{"formula": "Si(111), with one H on each top Si atom", "case": "reaction Si-H* + InMe3 → Si-InMe2* + CH4 (ligand exchange on a hydrogen-ended surface), 1.15 nm² cell", "xc": "HSE06-D3(BJ)//r2SCAN+rVV10", "remark": "not checked against measurements", "barrier height ΔE‡ referenced to the adsorbed reactant state [eV]": 1.15, "saddle-point energy relative to the reactant asymptote [eV]": 0.60, "reverse barrier from the adsorbed products [eV]": 2.17, "effective activation barrier E_eff (maximum height of any state above any preceding state, desorption included) [eV]": 1.15}